the potassium aluminum oxide K3AlO3 (#12) was studied in r²SCAN, where its conduction-band Fröhlich electron–phonon coupling constant equals 3.26, its polaronic binding energy of a conduction electron equals 143 meV, its electron polaron mass equals 0.93 m₀ and its mean longitudinal optical phonon energy equals 42 meV.

Within r²SCAN, Zn2SeS (P-4m2) is found to have a n (E ⊥ c) of 2.428 and a refractive index for light polarized along the c axis of 2.426.

Within r²SCAN, LaZrSbO6 (P312) (at 600 K) is found to have an upper cut-off frequency enclosing 50% of the integrated spectral thermal conductivity κ(ω) for 100 nm grains of 69 cm-1 and an upper cut-off frequency enclosing 90% of the integrated spectral thermal conductivity κ(ω) for 100 nm grains of 269 cm-1.

Within r2SCAN+rVV10 and r2SCAN, KZnAs (P63/mmc) is found to have a wavenumber of the most intense infrared band of 245 cm-1, an infrared intensity IIR of the strongest IR-active phonon of 423 km/mol, an infrared intensity sum of 537 km/mol and a maximum polar-mode LO frequency ωLO of 272 cm-1.

Within r²SCAN, the barium yttrium bismuth oxide Ba2YBiO6 (#148) is found to have a maximum polar-mode LO frequency ωLO of 652 cm-1.

Within HSE06 with spin–orbit coupling, conduction electrons in strontium zirconium oxide Sr3Zr2O7 (#139) is found to have a thermoelectric power (TEP) at 900 K with doping of 1e+18 per cubic centimetre of -601 uV/K, a thermoelectric power (TEP) at 900 K with doping of 1e+19 per cubic centimetre of -404 uV/K, a thermoelectric power (TEP) at 900 K with doping of 1e+20 per cubic centimetre of -212 uV/K and a thermoelectric power (TEP) at 900 K with doping of 1e+21 per cubic centimetre of -66 uV/K.

Within r2SCAN and r2SCAN+rVV10, Bi3SbS6 (#36) (remark: has imaginary modes) is found to have an electronic dielectric constant of 11.8, an optical index n of 3.44, a birefringence Δn of 0.344, a sub-bandgap reflectance of 0.302, an electronic polarizability αe of 49.1 Å³ per formula unit and a maximum polar-mode LO frequency ωLO of 328 cm-1.

the zinc aluminum oxide ZnAl10O16 (#160) was studied in r²SCAN, where its shortest Al–O bond length equals 1.75 Å and its shortest Zn–O bond length equals 1.93 Å.

Within HSE06 with spin–orbit coupling, hole-type charge carriers in lanthanum silver tin sulfide La3AgSnS7 (#173) is found to have a maximum PF/τ at 300 K of 7.5 ×10¹⁰ W/(m K² s), a maximum PF/τ at 600 K of 15 ×10¹⁰ W/(m K² s) and a maximum PF/τ at 900 K of 18 ×10¹⁰ W/(m K² s).

the manganese niobium sulfide MnNb2S6 (#12) was studied in r2SCAN+rVV10 (remark: may be too low, without LO-TO splitting), where its highest phonon frequency ω_max equals 422 cm-1.

La2NI3 (#12) (600 K) was studied in r2SCAN+rVV10, where its Λ_median of heat-carrying phonons equals 8.1 nm, its median velocity of the phonons responsible for heat conduction equals 1.5 km s⁻¹ and its median relaxation time τ of the heat carriers equals 5.1 ps.

Within r2SCAN with spin–orbit coupling, the copper gallium tin selenide CuGaSnSe4 (#82) (remark: The undoped crystal's own electrons and holes change the coefficient by 10 μV/K or more up to 10¹⁹ per cm³ at 900 K, and the second set's often at heavier doping and lower temperature too. Those values hang on the gap, and on giving electrons and holes the same relaxation time. r2SCAN usually makes a gap too narrow. HSE06 gives these bands a gap of 1.31 eV) is found to have an intrinsic carrier concentration at 600 K of 2.5e+16 cm^-3 and an intrinsic carrier concentration at 900 K of 6.7e+17 cm^-3.